Crystal & Symmetry & System & Functional & Calculated band gap [eV] \\
\hline
trigonal VSn3Se8 & P-3m1 & -2.25% biaxial strain parallel to (0001) & PBEsol+DMFT & 0.00 \\
monoclinic C7H6N2 & P21 & at 0.5 GPa & r²SCAN+D3(BJ) & 3.46 \\
monoclinic PbTi4O9 & C2 & at the lattice parameters of PbGe4O9 & HSE & 4.29 \\
rhombohedral WTa2Mo2C5 & R3m & - & vdW-DF-cx & 0.00 \\